Computed values

Q: What does r²SCAN give for MgTaRu2 (P4/mmm)?
A: The lowest optical phonon frequency at Γ (imaginary shown as negative) is 109.0 cm-1.

Q: What does PBEsol give for Sr3CaGe4 (Cm)?
A: The V/N is 27.0 Å^3/atom.

Task: estimate the r²SCAN result for Mg2Al3GaO8 (Cm).
Answer: length of lattice vector a 9.259 angstrom, length of lattice vector b 2.799 angstrom, unit cell dimension c 9.436 angstrom, density ρ 4.445 g/cm³, ⟨d_NN⟩ 1.909 angstrom and angle between the a and c axes of the conventional cell 90.22 degrees

Q: What does HSE06 give for Ga2AlBAs4 (P3m1)?
A: The formation energy is -0.23 eV per atom.

Q: What does DSH give for KVOBr3Cl (P1) (under biaxial strain of +1.5% in the (001) plane, other dimensions fixed)?
A: The theoretical min. direct gap is 3.691 eV.

Q: What does r2SCAN+D4 give for chalcopyrite AgAlSe2 (-2% uniaxial strain parallel to [100])?
A: The strain energy E_s is 1.056 meV per atom and the uniaxial tensile stress (negative in compression) is -0.680 GPa.

Task: estimate the rev-vdW-DF2 result for Mg2SeTe (P4/mmm).
Answer: electron effective mass m* 0.21 m_e

Q: What does HSE06 give for Pt2RhAl (P4/mmm)?
A: The lowest optical phonon frequency at Γ (imaginary shown as negative) is 96.94 cm-1.

Q: What does r²SCAN give for LaY3Co4 (Imm2)?
A: The V/N is 21.4 Å^3/atom.

Q: What does PET-OMAD-S+D3(BJ) (machine-learned potential) give for CsKCa2As2 (P4mm)?
A: The formation energy is -0.89 eV per atom.

Task: estimate the r2SCAN+SOC result for NiF3 (Pm-3m).
Answer: near-Fermi-level density of states (DOS, window half-width ≈ 0.2 eV) 0.167 states/eV per atom, largest local spin magnetic moment μ_spin 1.074 μB and highest atom-resolved orbital moment m_L in absolute value 0.043 μB

Task: estimate the MS1 result for BaCaMg (I4mm).
Answer: near-Fermi-level density of states (DOS, window half-width ≈ 0.2 eV) 1.081 states/eV per atom and average electron speed at the Fermi level 3.321 10⁵ m/s

Task: estimate the r²SCAN result for wurtzite-stannite Cu2CdSiS4 (+1.5% uniaxial strain parallel to [010]) (remark: without LO-TO splitting).
Answer: highest phonon wavenumber at q = 0 (without LO–TO splitting) 515 cm-1

Task: estimate the BEEF-vdW result for NaSbOCl4 (C2/m).
Answer: lowest optical phonon frequency at Γ (imaginary shown as negative) -50.27 cm-1

Q: What does HSE06 give for SrHSI (P6_3mc) (lattice parameters set to SrHSBr values)?
A: The ⟨d_NN⟩ is 2.227 angstrom and the ⟨d⟩ from the I site to its 6 NNs is 3.327 angstrom.

Task: estimate the PBEsol result for Ga4Al3NAs6 (R3m) (lattice parameters set to Ga4Al3NP6 values) (remark: without LO-TO splitting).
Answer: highest phonon wavenumber at q = 0 (without LO–TO splitting) 621 cm-1

Q: What does PET-MAD-S 1.6 (machine-learned potential) give for Al2PN (P-4m2)?
A: The V/N is 14.8 Å^3/atom.

Q: What does PBEsol give for Ca6Pb2NF (Fm-3m)?
A: The G_Hill is 38.92 GPa, the modulus of elasticity (Hill average) is 91.42 GPa, the second-order elastic constant C11 is 91.78 GPa, the second-order elastic constant C12 is 24.34 GPa, the second-order elastic constant C44 is 42.82 GPa and the Hill-averaged Poisson ratio is 0.175.

Q: What does PBEsol+SOC give for RbNaLi2Se2 (P4mm) (remark: doubtful)?
A: The reciprocal of the direction-averaged inverse hole effective mass is 0.870 m_e.

Q: What does HISS give for In4GaSb5 (Imm2)?
A: The theoretical min. direct gap is 0.576 eV.
As measured, Ga0.2In0.8Sb (alloy, F-43m) has a band gap of 0.23 eV (polycrystal, 300 K, electrical and optical).

Q: What does PBEsol give for SrSnSeO6 (P312)?
A: The static k value is 10.5.

Q: What does PET-OMAD-S (machine-learned potential) give for GaAl4N5 (Imm2) (+1% uniaxial strain parallel to [100])?
A: The strain energy E_s is 0.903 meV per atom and the uniaxial tensile stress (negative in compression) is 2.759 GPa.

Q: What does MACE-MPA-0 (machine-learned potential) give for Au3PS4 (Pmn2_1) (remark: doubtful: it relaxed to a cell whose proportions differ from the given one's by over 8%)?
A: The V/N is 28.6 Å^3/atom.

Q: What does LDA give for IrRh3Cu (Cm)?
A: The V/N is 13.0 Å^3/atom.